Formula, Space group, Case, Theory, Remark, Result, measured
orthorhombic CsPS₃, Immm, -, HSE06, -, lattice constant a 7.327 Å; lattice constant b 9.354 Å; lattice constant c 9.667 Å; theoretical density 2.607 g/cm³; ⟨d_NN⟩ 2.352 Å, -
tetragonal Ti₂Rh, I4/mmm, -3% uniaxial deformation along [001], PET-MAD-S 1.6 (machine-learned potential), -, volume 15.0 Å³/atom, -
orthorhombic CaMgSi₃, Pmn2₁, -, HSE06, doubtful: it includes the strain energy of another functional's geometry, E_form -0.07 eV per atom, -
BaSrCa2O4, P4/mmm, -, GGA-PBEsol, -, θ_D from the mean sound velocity 451.8 K, -
InGa2Al2As5, I-4m2, -1.5% uniaxial strain along [110], GFN1-xTB (tight binding), -, ΔE vs. the undeformed cell 0.786 meV per atom; stress along the uniaxial loading direction (positive for tension) -0.713 GPa, -
tetragonal Rb₂NiO₂, I4/mmm, -, GGA-PBEsol, -, net spin moment 0.40 Bohr magnetons per atom, -
Y2ScAu3O6, C2/m, -, HSE06, -, computed bandgap energy 3.38 eV, -
rhombohedral SrIrZn₂, R3m, -4.5% isotropic strain within the (0001) plane, LDA, -, average DOS within approximately ±0.2 eV of the Fermi level 0.413 states/eV per atom; ⟨v_F⟩ 4.043 10⁵ m/s, -
ScZr3Al2, P-4m2, -, MACE-MPA-0 (machine-learned potential), -, second-order elastic constant C44 3.62 GPa; ν_VRH 0.419, -
orthorhombic Ge₂N₂O, Cmc2₁, -, HSE06+BSE, -, refractive index at λ = 589 nm from the Bethe–Salpeter equation 2.081, "Ge2N2O (phase not stated): refractive index = 1.8 (film, GeO2 layer nitrided by long ammonia anneal)"
tetragonal MgYIn₂O, P4/mmm, -, BEEF-vdW, -, computed bandgap energy 0.00 eV, -
orthorhombic Al₄TiGeO₁₀, Amm2, -, r²SCAN, without LO-TO splitting, highest phonon wavenumber at q = 0 (without LO–TO splitting) 903 1/cm, -
rocksalt zinc telluride, Fm3̄m, -, HSE06, -, average DOS within approximately ±0.2 eV of the Fermi level 0.374 states/eV per atom; ⟨v_F⟩ 6.540 10⁵ m/s, -
hexagonal YAu₂Ga₃, P6/mmm, -, PET-MAD-S 1.6 (machine-learned potential), -, K_0 98 GPa, -
Cs2GeCl5I, I4mm, +0.75% biaxial strain in the (110) plane, HSE06, -, computed bandgap energy 2.21 eV, -
PtAg2Au, P4/mmm, -, HSE12, doubtful: the cell and its end members may not have kept one structure, excess enthalpy over a mechanical mixture of Pm3̄m PtAg₃ and Pm3̄m PtAu₃ -34.44 meV per atom, -